Calculated properties

* orthorhombic bismuth tantalate: r²SCAN lattice thermal conductivity in its best direction at 300 K by the Boltzmann equation in r2SCAN 4.20 W/(m K)
* kyanite-type Al2GeO5: r²SCAN lattice thermal conductivity in its best direction at 300 K by the Boltzmann equation in r2SCAN 24.04 W/(m K)
* spinel magnesium scandium selenide: r2SCAN+rVV10 lattice thermal conductivity in its best direction at 300 K by the Boltzmann equation in r2SCAN 7.11 W/(m K)
* Ruddlesden-Popper Ba2ZrO4 in I4/mmm: r²SCAN lattice thermal conductivity in its best direction at 300 K by the Boltzmann equation in r2SCAN 3.95 W/(m K)
* cubic ordered Hg0.25Cd0.75Te in No. 215, temperature: 300: r²SCAN lattice thermal conductivity in its best direction at 300 K by the Boltzmann equation in r2SCAN 1.46 W/(m K), mean lattice thermal conductivity with one isotope of each element at 300 K by the Boltzmann equation in r2SCAN 1.46 W/(m K), share of the heat-carrying phonons' scattering that is by four-phonon collisions at 300 K by the Boltzmann equation in r2SCAN 31.0 %, free path beyond which half of the heat is carried at 300 K by the Boltzmann equation in r2SCAN 23.3 nm, lattice thermal conductivity along a at 300 K by the Boltzmann equation in r2SCAN 1.46 W/(m K), lattice thermal conductivity along b at 300 K by the Boltzmann equation in r2SCAN 1.46 W/(m K)
* alpha-copper indium diselenide, temperature: 300: r²SCAN (remark: without scattering by electrons) lattice thermal conductivity in its best direction at 300 K by the Boltzmann equation in r2SCAN 7.89 W/(m K), mean lattice thermal conductivity with one isotope of each element at 300 K by the Boltzmann equation in r2SCAN 7.69 W/(m K), lattice thermal conductivity along a at 300 K by the Boltzmann equation in r2SCAN 7.53 W/(m K), lattice thermal conductivity along b at 300 K by the Boltzmann equation in r2SCAN 7.53 W/(m K), lattice thermal conductivity along c at 300 K by the Boltzmann equation in r2SCAN 7.89 W/(m K); vs experiment: thermal conductivity = 0.086 W/(cm K) (273 K), thermal conductivity = 3.7 W/(m K) (298 K)
* tetragonal CuInSiTe4 in No. 82, temperature: 300: r2SCAN+rVV10 lattice thermal conductivity in its best direction at 300 K by the Boltzmann equation in r2SCAN 4.55 W/(m K), mean lattice thermal conductivity with one isotope of each element at 300 K by the Boltzmann equation in r2SCAN 4.06 W/(m K), share of the heat-carrying phonons' scattering that is by four-phonon collisions at 300 K by the Boltzmann equation in r2SCAN 9.5 %, free path beyond which half of the heat is carried at 300 K by the Boltzmann equation in r2SCAN 59.1 nm, lattice thermal conductivity along a at 300 K by the Boltzmann equation in r2SCAN 4.55 W/(m K), lattice thermal conductivity along b at 300 K by the Boltzmann equation in r2SCAN 4.55 W/(m K)
* K2GeSe4 in P21/c: r2SCAN+rVV10 lattice thermal conductivity in its best direction at 300 K by the Boltzmann equation in r2SCAN 0.51 W/(m K)
* Ag2BeSiTe4 in I-42m, temperature: 300: r²SCAN lattice thermal conductivity in its best direction at 300 K by the Boltzmann equation in r2SCAN 2.17 W/(m K), mean lattice thermal conductivity with one isotope of each element at 300 K by the Boltzmann equation in r2SCAN 1.94 W/(m K), share of the heat-carrying phonons' scattering that is by four-phonon collisions at 300 K by the Boltzmann equation in r2SCAN 17.4 %, free path beyond which half of the heat is carried at 300 K by the Boltzmann equation in r2SCAN 27.6 nm, lattice thermal conductivity along a at 300 K by the Boltzmann equation in r2SCAN 2.17 W/(m K), lattice thermal conductivity along b at 300 K by the Boltzmann equation in r2SCAN 2.17 W/(m K)
* orthorhombic Ga2AlN3 in No. 44: r²SCAN lattice thermal conductivity in its best direction at 300 K by the Boltzmann equation in r2SCAN 149.82 W/(m K)
* rhombohedral CsHoTe2 in No. 166, temperature: 300: r2SCAN+rVV10 lattice thermal conductivity in its best direction at 300 K by the Boltzmann equation in r2SCAN 2.29 W/(m K), mean lattice thermal conductivity with one isotope of each element at 300 K by the Boltzmann equation in r2SCAN 2.18 W/(m K), share of the heat-carrying phonons' scattering that is by four-phonon collisions at 300 K by the Boltzmann equation in r2SCAN 10.0 %, free path beyond which half of the heat is carried at 300 K by the Boltzmann equation in r2SCAN 16.5 nm, lattice thermal conductivity along a at 300 K by the Boltzmann equation in r2SCAN 2.29 W/(m K), lattice thermal conductivity along b at 300 K by the Boltzmann equation in r2SCAN 2.29 W/(m K)
* tetragonal Ba3Ta2O8 in No. 88: r²SCAN lattice thermal conductivity in its best direction at 300 K by the Boltzmann equation in r2SCAN 1.47 W/(m K)
* tetragonal ZnBeTe2 in No. 115: r2SCAN+rVV10 lattice thermal conductivity in its best direction at 300 K by the Boltzmann equation in r2SCAN 22.62 W/(m K)
* Ba3Sc2WO9 in P-3m1: r²SCAN lattice thermal conductivity in its best direction at 300 K by the Boltzmann equation in r2SCAN 5.29 W/(m K)
* orthorhombic Ho5Pt2Te2 in No. 63, temperature: 300: r²SCAN (remark: without scattering by electrons; metallic, and in good metals electrons carry most of the heat; the lattice part leaves out scattering by electrons, so may be too high) lattice thermal conductivity in its best direction at 300 K by the Boltzmann equation in r2SCAN 1.42 W/(m K), mean lattice thermal conductivity with one isotope of each element at 300 K by the Boltzmann equation in r2SCAN 1.07 W/(m K), lattice thermal conductivity along a at 300 K by the Boltzmann equation in r2SCAN 1.42 W/(m K), lattice thermal conductivity along b at 300 K by the Boltzmann equation in r2SCAN 0.99 W/(m K), lattice thermal conductivity along c at 300 K by the Boltzmann equation in r2SCAN 0.80 W/(m K)
* monoclinic BeGeSbP in No. 9, temperature: 300, grain: 2: r²SCAN lattice thermal conductivity in its best direction at 300 K by the Boltzmann equation in r2SCAN 33.82 W/(m K), mean lattice thermal conductivity with one isotope of each element at 300 K by the Boltzmann equation in r2SCAN 34.11 W/(m K), share of the heat-carrying phonons' scattering that is by four-phonon collisions at 300 K by the Boltzmann equation in r2SCAN 5.8 %, free path beyond which half of the heat is carried at 300 K by the Boltzmann equation in r2SCAN 407.5 nm, lattice thermal conductivity along a at 300 K by the Boltzmann equation in r2SCAN 32.19 W/(m K), lattice thermal conductivity along b at 300 K by the Boltzmann equation in r2SCAN 30.89 W/(m K)
* tetragonal In2TeSe4 in No. 87: r2SCAN+rVV10 lattice thermal conductivity in its best direction at 300 K by the Boltzmann equation in r2SCAN 3.94 W/(m K), share of the lattice thermal conductivity in r2SCAN with dispersion forces at 300 K that is left in grains of 50 nm 52 %
* monoclinic PbTi3O7 in No. 11: r²SCAN lattice thermal conductivity in its best direction at 300 K by the Boltzmann equation in r2SCAN 4.14 W/(m K)
* monoclinic Cu2CdSiSe3S in No. 8: r²SCAN lattice thermal conductivity in its best direction at 300 K by the Boltzmann equation in r2SCAN 3.47 W/(m K)
* rhombohedral Ra3Mo2O9 in No. 167: r²SCAN lattice thermal conductivity in its best direction at 300 K by the Boltzmann equation in r2SCAN 1.19 W/(m K)
* CdZn2Te3 in Cc: r²SCAN lattice thermal conductivity in its best direction at 300 K by the Boltzmann equation in r2SCAN 6.38 W/(m K)
* orthorhombic zinc monoarsenide: r²SCAN lattice thermal conductivity in its best direction at 300 K by the Boltzmann equation in r2SCAN 3.56 W/(m K)
* hexagonal ScGaO3 in No. 185: r²SCAN lattice thermal conductivity in its best direction at 300 K by the Boltzmann equation in r2SCAN 13.40 W/(m K), rise in the lattice thermal conductivity in r2SCAN at 300 K with one isotope of each element 1.89 %
* tetragonal ordered CuGa0.5Al0.5S2 in No. 82: r²SCAN lattice thermal conductivity in its best direction at 300 K by the Boltzmann equation in r2SCAN 8.35 W/(m K)